First-principles data

AcPt3Zn2 (P6/mmm) / DFT (r2SCAN) / mean Bader effective charge QB of Ac 1.83 e / mean Bader effective charge QB of Pt -0.87 e / mean Bader effective charge QB of Zn 0.39 e
TaIr4Al5 (P4/mmm) / DFT (r2SCAN) / mean Bader effective charge QB of Ta -0.25 e / mean Bader effective charge QB of Ir -2.41 e / mean Bader effective charge QB of Al 1.98 e
SrPtSeO₆ (P312) / DFT (r2SCAN) / mean Bader effective charge QB of Sr 1.72 e / mean Bader effective charge QB of Pt 1.66 e / mean Bader effective charge QB of Se 2.81 e / mean Bader effective charge QB of O -1.03 e
EuY₂TaO₇ (Cmcm) / DFT (r2SCAN) / mean Bader effective charge QB of Eu 2.09 e / mean Bader effective charge QB of Y 2.25 e / mean Bader effective charge QB of Ta 3.04 e / mean Bader effective charge QB of O -1.38 e
Al₁₀Ge₂O₁₉ (Cmc2₁) / DFT (r2SCAN) / mean Bader effective charge QB of Al 2.58 e / mean Bader effective charge QB of Ge 2.50 e / mean Bader effective charge QB of O -1.62 e
ordered Zr₃In₀.₅Ga₀.₅ (P4/mmm) / DFT (r2SCAN) / mean Bader effective charge QB of Zr 0.51 e / mean Bader effective charge QB of In -1.49 e / mean Bader effective charge QB of Ga -1.55 e
C₁₀H₁₂Br₂O₂ (P1̄) / r2SCAN+rVV10 / mean Bader effective charge QB of C 0.19 e / mean Bader effective charge QB of H 0.07 e / mean Bader effective charge QB of O -1.17 e / mean Bader effective charge QB of Br -0.20 e
Pd₂RhTe₆ (P3̄1m) / r2SCAN+rVV10 / mean Bader effective charge QB of Pd -0.17 e / mean Bader effective charge QB of Rh -0.20 e / mean Bader effective charge QB of Te 0.09 e